Computed values

According to ωB97M-V/SMD//B3LYP-D4, the Si-O bond-breaking step in wet etching of Al silicate by aqueous OH⁻ (cluster model Si(OH)₃-OAl(OH)₂(H₂O)) (explicit solvation by 3 further H2O, 1 mol dm⁻³ etchant, by an associative mechanism) (remark: this method missed its lab check; the change with temperature is unreliable; the metal has fewer neighbors than in many solids, so may react far more easily than its film; the metal may hold too few waters; forms with a further bridge, which can be much lower, were left out) has a Gibbs free energy of activation ΔG‡ at 80 °C for the greatest climb from the reactants or any previously reached minimum of 114.8 kJ/mol and a log10 of the Eyring rate constant per bond (s⁻¹) at 80 °C and 1 M etchant of -4.1.
According to r²SCAN+rVV10, a freestanding HfO₂ membrane with (110) faces and 8 cation layers, derived from the polar oIII polymorph (Pca2_1) (polar along c, each face carrying 1 × 2 F in place of 1 O per 36 Å²) (remark: not checked against measurements) has a relative change in interlayer spacing from the bulk value for cation layers 1 and 2 (layer 1 at the surface, mean of the two faces) of -6.7 %, a relative change in interlayer spacing from the bulk value for cation layers 2 and 3 (layer 1 at the surface, mean of the two faces) of 3.0 %, a relative change in interlayer spacing from the bulk value for cation layers 3 and 4 (layer 1 at the surface, mean of the two faces) of -1.5 % and a relative change in interlayer spacing from the bulk value for cation layers 4 and 5 (layer 1 at the surface, mean of the two faces) of 0.8 %.
According to optB88-vdW//r²SCAN+rVV10, the reaction Mo(CO)5* + H2 → Mo(CO)5(H2) (which leaves the surface) on β-Si3N4(0001) with 6.0 OH and 6.0 NH per nm², carrying the product of Mo(CO)6 → Mo(CO)5* + CO (lateral cell area: 1.50 nm²) (remark: not checked against measurements; the slab has a lower form) has a final-state energy with products adsorbed, relative to reactants at infinite separation of 0.01 eV, a reaction energy from the separated reactants to the separated products of 0.64 eV and a by-product desorption energy of 0.63 eV.
According to transition-state theory with Eckart tunneling on r²SCAN-D4//ωB97X-D3(BJ), the homogeneous gas-phase protolytic reaction between AlF₃ and H₂O₂ producing Al(OOH)F₂ and HF (remark: the same calculation in ωB97M-V missed its lab check on rates; overstated, as the saddle lies below the reactants; the pair may be trapped as a complex) has a common logarithm of the high-pressure limiting rate coefficient in cm³ molecule⁻¹ s⁻¹ at 100 °C of -13.1, a common logarithm of the high-pressure limiting rate coefficient in cm³ molecule⁻¹ s⁻¹ at 200 °C of -12.8, a common logarithm of the high-pressure limiting rate coefficient in cm³ molecule⁻¹ s⁻¹ at 300 °C of -12.8 and a common logarithm of the high-pressure limiting rate coefficient in cm³ molecule⁻¹ s⁻¹ at 400 °C of -12.8.
According to r²SCAN+rVV10, one H2O molecule in glassy Ga₂O₃ (remark: not checked against measurements; a learned potential made the glass; for the intact gas, which may also react with the glass; in some cells a lower site may be missing) has an energy of solution at the energetically preferred site (w.r.t. the free gas, negative means bound, median of 5 model cells) of -0.87 eV and an energy of solution from the free gas into the most stable site, zero-point energy included (negative if bound, median of 5 simulation cells) of -0.75 eV.
According to transition-state theory on r²SCAN+rVV10, the reaction Hf(OtBu)4 → Hf(OtBu)3* + OtBu* (Hf(OtBu)4 = tetrakis(tert-butoxo)hafnium) at a full inhibitor layer of butanethiol (bound by BuSH → C4H9S* + ½ H2; 6.1 per nm²), less one molecule per cell, on bare Cu(111) (1.48 nm² cell, gas at 10 Pa) (remark: not checked against measurements; a surface atom is drawn up, over an unknown barrier; from a constrained structure, not a true saddle; with estimated vibrations) has a log10 of the pre-exponential factor for the reaction from the adsorbed state in s⁻¹ at 250 °C of 12.7 and a log10 k_fwd (k_fwd in s⁻¹, adsorbed reactant) at 250 °C of -33.0.
At the scalar-relativistic r²SCAN level, a pair of neutral B and Lu atoms in vacuum (lowest-energy electronic solution found, classical scattering integral over the repulsive part of the pair potential, Lu impact on B at rest, energy as E_lab) (remark: not checked against measurements) shows a stopping cross section due to elastic nuclear collisions at 1719 eV of 463 eV Å², a stopping cross section due to elastic nuclear collisions at 5156 eV of 812 eV Å², a stopping cross section due to elastic nuclear collisions at 17186 eV of 1300 eV Å² and a stopping cross section due to elastic nuclear collisions at 51557 eV of 1780 eV Å².
At the r²SCAN+rVV10 level, an N atom (in N2, which has no bond to the surface; bonded to N; one of 2 alike) of reacted N2O (split into N2 (with no bond to the surface) and O (on Si)) on Si(100)-(2×1), with one Cl on each dimer atom (coverage 0.85 per nm²) (remark: other products may be lower) shows an interatomic distance between bonded N atoms of 1.09 Å and a z − z(top heavy atom of the adsorbate-free surface) of 2.0 Å.
At the LAK level, RhLuGe (Pnma, No. 62) (DFT-r2SCAN optimised structure, b_0 < a_0 < c_0) shows a ballistic-limit conductance per cross-sectional area, current crossing the (001) plane of 0.257 ×10¹⁵ S/m², a ballistic-limit conductance per cross-sectional area, current crossing the (100) plane of 0.250 ×10¹⁵ S/m², a ballistic-limit conductance per cross-sectional area, current crossing the (010) plane of 0.360 ×10¹⁵ S/m², a ballistic-limit conductance per cross-sectional area, current crossing the (110) plane of 0.334 ×10¹⁵ S/m², a ballistic-limit conductance per cross-sectional area, current crossing the (101) plane of 0.277 ×10¹⁵ S/m² and a ballistic-limit conductance per cross-sectional area, current crossing the (011) plane of 0.356 ×10¹⁵ S/m².
According to r²SCAN+rVV10, an Re(0001) substrate with a pseudomorphic Ag coating (3 ML coverage) has a Φ of 4.64 eV, a minimum interatomic distance between the first monolayer and substrate Re of 2.92 Å, a QTAIM (Bader) charge per atom of the first layer of -0.05 e, a layer-resolved Hirshfeld spin moment per atom of the top layer, absolute value of 0.00 μB and a d-band center of the top layer relative to the Fermi level of -4.56 eV.
At the transition-state theory with Eckart tunneling on ωB97M-V//ωB97X-D3(BJ) level, IrF₆ + Al(C₂H₅)₃ → Ir(C₂H₅)F₅ + Al(C₂H₅)₂F (gas-phase ligand exchange) (remark: not checked against measurements; in ωB97M-V at 300 °C it's limited by collisions, so only an upper bound; overstated, as the saddle lies below the reactants; the pair may be trapped as a complex; strong spin-orbit coupling is left out) shows a common logarithm of the high-pressure limiting rate coefficient in cm³ molecule⁻¹ s⁻¹ at 100 °C of -9.6, a common logarithm of the high-pressure limiting rate coefficient in cm³ molecule⁻¹ s⁻¹ at 200 °C of -9.6, a common logarithm of the high-pressure limiting rate coefficient in cm³ molecule⁻¹ s⁻¹ at 300 °C of -9.5 and a common logarithm of the high-pressure limiting rate coefficient in cm³ molecule⁻¹ s⁻¹ at 400 °C of -9.5.
According to ωB97M-V//ωB97X-D3(BJ), gaseous TiCpF (name: (cyclopentadienyl)fluorotitanium) (remark: not checked against measurements) has an IE_v of 6.55 eV, an AIE of 6.42 eV and an EA (vertical) of 0.22 eV.
At the r²SCAN + a Boltzmann size-effect model level, CaCu5-type SrCu5 (P6/mmm) ((0001) top surface, current in that plane and perpendicular to [11-20], single crystal with fully diffuse surfaces) (remark: not checked against measurements; its bulk resistivity comes from a calculation that missed its lab check) shows a thin-film resistivity at 295 K and 5 nm thickness of 23.4 uOhm cm, a thin-film resistivity at 295 K and 10 nm thickness of 18.8 uOhm cm and a thin-film resistivity at 295 K and 20 nm thickness of 16.1 uOhm cm.
According to r²SCAN, lithium tantalate (R3c, No. 161) (structure type LiNbO₃, compressive load ∥ [0001], other σ_ij = 0) (remark: past the first instability in r2SCAN) has an interatomic distance of the most elongated Ta-O neighbor pair at 26% strain in compression of 2.051 Å, an interatomic distance of the most elongated Ta-O neighbor pair at 28% strain in compression of 2.070 Å, an interatomic distance of the most elongated Ta-O neighbor pair at 28.5% strain in compression of 2.084 Å, an interatomic distance of the most elongated Ta-O neighbor pair at 29% strain in compression of 2.091 Å, an interatomic distance of the most elongated Ta-O neighbor pair at 29.5% strain in compression of 2.102 Å and an interatomic distance of the most elongated Ta-O neighbor pair at 30% strain in compression of 2.105 Å.
According to B2GP-PLYP-D3(BJ)//ωB97X-D3(BJ), the gas-phase dissociation C6H5F → Ph + F (parent molecule: fluorobenzene) (remark: not checked against measurements) has a BDE(0 K) of 5.41 eV.
According to r²SCAN with spin–orbit coupling, Al₂Pd₂La (P4/nmm, No. 129) (structure optimized with r2SCAN) has a mean Fermi velocity v_F of 4.66 ×10⁵ m/s.
At the harmonic transition-state theory on rev-vdW-DF2 level, the reaction chain-C6* → 2 CCC* on Si-terminated MnP-type RhSi(011) (axes b < a < c) (chain-C6: a chain of bare carbon atoms) (remark: this method missed its lab check on barriers) shows a 200 °C forward rate constant, log10(k/s⁻¹) of 0.0, a 300 °C forward rate constant, log10(k/s⁻¹) of 2.2, a 400 °C forward rate constant, log10(k/s⁻¹) of 3.8 and a log10(k_rev/s⁻¹) at 300 °C, per site at unit coverages of 9.8.
According to r²SCAN ΔSCF on r²SCAN+rVV10 geometries, a C atom (bonded to 3 H and Si; one of 3 alike) of intact adsorbed trimethyl(pyrrolidino)silane on clean Ru(0001) (adsorbate coverage of 0.99 per nm²) (remark: not checked against measurements; the hole is probably overscreened in this small cell; a charge-transfer final state, so the main line may lie higher) has a core-level C 1s binding-energy shift (relative to C bonded to 3 H and Si in gaseous SiMe3(NC4H8), after adding the adsorbate-free surface's work function) of 0.60 eV and a final-state (screening) part of the C 1s shift (relative to C bonded to 3 H and Si in gaseous SiMe3(NC4H8), after adding the adsorbate-free surface's work function) of -1.33 eV.
At the DD-RSH-CAM level, zirconium on the aluminum site (Zr_{Al}) in alpha-aluminum fluoride (R3̄c, No. 167) (remark: this method missed its lab check on levels) shows a zero-phonon line energy E_ZPL for capture of a hole by the defect with charge 0 of 10.52 eV, a lattice relaxation energy for hole capture by the 0 charge state of 1.54 eV, an average phonon energy ⟨ħω⟩ for hole trapping at a defect of charge 0 of 85 meV, a lower bound on the HR factor for hole capture at charge 0 of 18.0, a classical activation energy for non-radiative capture of a hole by the defect with charge 0 of 13.12 eV and a peak emission energy E_em for hole capture at charge 0 (if radiative) of 8.98 eV.
At the HSE06 (relaxed in HSE06) level, O_i in a-Ga-Zn-O (Ga:Zn = 1:5) (at a site where it relaxes in charge state 0 to a peroxide ion, with O–Zn bonds of 1.93 and 2.08 Å on one O and 1.94 and 1.98 Å on the other) (remark: a learned potential made the glass; not checked against measurements, and a related check on crystals missed; one site in one model; includes a lasting rearrangement of the glass; a lower form of another sort isn't counted) shows a (−2/−1) charge transition level below the CBM of 1.88 eV and a (−2/−1) charge transition level above the VBM of 0.64 eV.
According to r²SCAN, an extra Na atom in porous organosilicate glass (SiCOH) with two methyl groups to three Si (q = +1 e, averaged over the simulation cells) (remark: the glass is a bond-switching model) has a Bader charge of Na at the start of migration of 0.91 e, a M_tot at the migration IS of 0 μB, a d_min(Na–X), X = any atom, migration initial state of 2.34 Å and an E_strain(IS) of the amorphous host, migration of 0.53 eV.
At the rev-vdW-DF2 with spin-orbit coupling level, a 5-layer stack of MoS2 in AbA CaC BcB AbA BaB stacking (site letters run upward through the stack, cations lowercase and anions uppercase) (remark: not checked against measurements) shows an E_C − E_vac,top at 0.53 of the Γ→K path of -4.559 eV, a wavefunction weight on layer 1 from the bottom at the conduction band edge E_c of 1 %, a wavefunction weight on layer 2 from the bottom at the conduction band edge E_c of 7 %, a wavefunction weight on layer 3 from the bottom at the conduction band edge E_c of 24 %, a wavefunction weight on layer 4 from the bottom at the conduction band edge E_c of 47 % and a wavefunction weight on layer 5 from the bottom at the conduction band edge E_c of 20 %.
According to LAK ΔSCF on r²SCAN geometries, an O atom (neighbours Ga at 1.86 Å (which has 4 O), Ga at 1.87 Å (4 O), In at 2.23 Å (5 O)) in low-density amorphous structure of InGaZnO₄ at 5.24 grams per cubic centimetre (quenched, defect-free, sample ID 3) (remark: not checked against measurements; a learned potential made the glass) has an O 1s XPS binding energy shift vs. the mean over O atoms in the defect-free film of 0.57 eV.
According to r²SCAN+rVV10, one NH3 molecule in amorphous SiO₂ (low density) (single-cell bottleneck, center-to-nearest-atom distance 2.79 Å in the pristine glass, closest approach 2.28 Å between H and O, evaluated at the transition state) (remark: the glass is a bond-switching model; what the saddle joins is unconfirmed; the top is approximate, as no saddle converged) has a molecular Bader charge of 0.01 e, a max. bond length (molecule) of 1.017 Å, a largest single-atom displacement of the glass network of 0.36 Å and an energy cost of deforming the glass of 0.06 eV.
According to transition-state theory on r²SCAN+rVV10, the reaction GaMe3 → C3H8Ga* + H* (by C-H scission; GaMe3 = trimethylgallium) on bare Mo(110) (1.12 nm² cell, gas at 10 Pa) (remark: this method missed its lab check on sticking probabilities; a lower, reacted state exists; with estimated vibrations) has an Arrhenius activation energy of the surface reaction starting from the adsorbed state at 250 °C of 0.47 eV, a log10 of the pre-exponential factor for the reaction from the adsorbed state in s⁻¹ at 250 °C of 14.0, a log10 k_fwd (k_fwd in s⁻¹, adsorbed reactant) at 250 °C of 9.5, a log10 of the backward rate constant (s⁻¹) at 250 °C of 3.8 and a lg of the reactive collision probability at the surface at 250 °C of 0.0.
At the RPBE on r²SCAN geometries level, Zn on Ta's site in amorphous Ta50Si20N30 (mean over sites) (remark: not checked against measurements; a learned potential made the glass) shows a substitution energy relative to bulk Zn and bulk Ta of 1.47 eV.
At the rev-vdW-DF2 level, Al(CH3CH(CH2)CH3)2(N(CH3)2) adsorbed on Al-terminated Al3Ti(110) shows a ΔE_ZPE,ads of 0.01 eV, a net charge of the adsorbed species by Bader analysis of -0.57 e, a ΔΦ_ads at an area of 1.87 nm² per adsorbate of -0.27 eV and an ω_max of the adsorbate (harmonic) of 3001 1/cm.
At the PBE0-D3(BJ)//ωB97X-D3(BJ) level, the gas-phase dissociative ionization e⁻ + SnPhCl3 → SnPhCl2 + Cl⁺ + 2 e⁻ (remark: not checked against measurements) shows a 0 K thermochemical limit for the reaction of 16.66 eV.
At the rev-vdW-DF2 level, Al(CH₃CH(CH₂)CH₃)F* decomposition to Al(CH₃CH(CH₂)CH₃)* + F* on the aluminum-terminated (100) surface of RuAl (remark: this method missed its lab check) shows a barrier height from the adsorbed reactant to the transition state of 0.82 eV.
At the DD-PBE0 level, N on O's site in amorphous In-Ga-Zn oxide (In:Ga:Zn = 5:1:6) (at an O site originally bonded to Zn at 1.94 Å, Zn at 1.97 Å, Zn at 2.03 Å, In at 2.10 Å) (remark: a learned potential made the glass; not checked against measurements, and a related check on crystals missed; one site in one model) shows a (−1/+1) charge transition level below the CBM of 0.73 eV and a (−1/+1) charge transition level above the VBM of 2.12 eV.
According to B2GP-PLYP-D3(BJ)//ωB97X-D3(BJ), CO₂⁻ formation from gaseous OAc by electron-induced dipolar dissociation with loss of CH₃⁺ (parent molecule: the neutral radical of the acetato ligand) (remark: not checked against measurements) has a 0 K thermochemical limit for the reaction of 9.64 eV.
At the PW6B95-D3(BJ)//ωB97X-D3(BJ) level, the gas-phase insertion Si(CH3)3(N(CH3)2) + SiF2 → CH3N(CH3)Si(CH3)2SiF2CH3 (remark: the same calculation in ωB97M-V missed its lab check on activation energies) shows an enthalpy barrier at 298 K with respect to the free reactants on the singlet potential energy surface of 100.3 kJ/mol.